First-principles data

Formula & Symmetry & Case & Functional & Remark & Result \\
\hline
Li4PtPdGa2 & R3m & Si substituting for Ga (next to 4 Li, 1 Pd and 3 Pt), 1 in 8 & GGA-PBE & - & cell parameter a 4.283 Å; unit-cell parameter c 21.01 Å; average of the 8 shortest interatomic distances from the doping site 2.548 Å; relative change in volume per atom -1.073 % \\
FeLaSi & P4/nmm, tetragonal & (100)-oriented surface, film 12.1 angstroms in thickness & GGA-PBEsol & doubtful & average nearest-neighbor distance 2.459 Å; film thickness t from the outermost nuclear positions 10.67 Å; shortest interatomic distance 2.251 Å \\
MgSn5O6 & Cm & sheet, 1 layer & r²SCAN+rVV10 & doubtful & E$_{vac}$ − E$_{VBM}$ 5.65 eV \\
Cd$_{2}$Te$_{3}$Zn & Imm2, orthorhombic & (010)-oriented surface, film 6.7 angstroms in thickness & bond-order (force field) & - & surface formation energy 0.59 J m-2 \\
TiVMnCo & P4mm & - & GGA-PBEsol & - & density of states within about 0.4 eV of the Fermi energy 0.853 states/eV per atom; spin polarisation near the Fermi level 21.22 %; maximum spin magnetic moment on a single atom 0.602 μB \\
Mn$_{2}$NiPd & P4/mmm, tetragonal & (110)-oriented surface, film 4.1 angstroms in thickness & GGA-PBEsol & - & average nearest-neighbor distance 2.455 Å; film thickness t from the outermost nuclear positions 2.123 Å; shortest interatomic distance 2.393 Å \\
Hf$_{2}$N$_{3}$Ti & P$\bar{3}$m1, trigonal & (10$\bar{1}$0)-oriented surface, film 10.8 angstroms in thickness & GGA-PBEsol & - & density of states within about 0.2 eV of the Fermi energy 0.373 states/eV per atom \\
Au2AgSn & P-6m2 & (11-20) surface, 4.2 Å film & PBEsol+D3(BJ) & doubtful: it includes the strain energy of another functional's geometry & surface formation energy 1.40 J m-2 \\
calcium carbodiimide & R$\bar{3}$m, rhombohedral & - & PBE0 & - & computed widest gap in the density of states around E$_{F}$ 5.550 eV; computed HOMO-LUMO energy gap ΔE$_{HL}$ 5.550 eV \\
marcasite-type chromium diantimonide & - & (010)-oriented surface, film 10.3 angstroms in thickness & r²SCAN & not the ground state & magnetic moment 1.12 μB per atom \\
N$_{8}$SiTi$_{5}$ & I$\bar{4}$, tetragonal & neutral Li at an interstitial site (Li$_{i}$), vs. pure elements, 28 atoms/cell & GGA-PBE & - & defect formation energy 0.09 eV \\
FeS$_{4}$Ta & P$\bar{6}$m2, hexagonal & - & GGA-PBEsol & - & density of states within about 0.4 eV of the Fermi energy 0.575 states/eV per atom; spin polarisation near the Fermi level -11.68 %; maximum spin magnetic moment on a single atom 1.794 μB \\
Nb4C2PS & P-6m2 & neutral S-on-P antisite, under +2.4% of biaxial strain in the (0001) plane, 32-atom cell, from the pure elements & GGA-PBEsol & doubtful: it includes the strain energy of another functional's geometry & defect formation energy -0.25 eV \\
CCdSiTe & R3m, rhombohedral & (11$\bar{2}$0)-oriented surface, film 5.8 angstroms in thickness & LDA & - & computed lowest direct bandgap 0.770 eV \\
GeN$_{2}$Sn & Ima2, orthorhombic & (010)-oriented surface, film 7.8 angstroms in thickness & GGA-PBE & - & CBM depth below vacuum 3.46 eV \\
BrClH$_{2}$Sr$_{2}$ & P4mm, tetragonal & S dopant on a Cl site (S$_{Cl}$), on 1 of 4 sublattice sites & GGA-PBEsol & - & cell parameter a 4.121 Å; unit-cell parameter c 7.021 Å; average of the 14 shortest interatomic distances from the doping site 3.291 Å; relative change in volume per atom 0.074 % \\